HSE06-D3(BJ)//r²SCAN+rVV10 with a CCSD(T) cluster correction run on Si(110):H, reaction GeH3(g) + H* → GeH4(g) (abstraction by a radical) at a surface Si atom, surface supercell of 1.25 nm² (remark: not checked against measurements) finished: precursor-state adsorption energy before reaction (negative = bound) = -0.21 eV, energy of the separated products relative to the separated reactants = -0.26 eV, reaction energy to the adsorbed product state, referenced to the separated reactants, before desorption = -0.47 eV, desorption energy of the gaseous product = 0.21 eV
r²SCAN+rVV10 run on silanol-terminated SiO₂(101) in the α-cristobalite structure, αOH = 4.9 OH/nm² (single silanols only), reaction O-MoOCl3* + H2O → O-MoOCl2(OH)* + HCl (co-reactant's ligand exchange; following O-H* + MoOCl4 → O-MoOCl3* + HCl; the grafted Mo is bonded to one O of the surface), surface supercell of 1.63 nm² (remark: not checked against measurements) finished: precursor-state adsorption energy before reaction (negative = bound) = -0.96 eV, energy of the separated products relative to the separated reactants = 0.25 eV, energy of the separated products relative to the separated reactants, at the best site found = -0.12 eV, reaction energy to the adsorbed product state, referenced to the separated reactants, before desorption = -0.34 eV, desorption energy of the gaseous product = 0.59 eV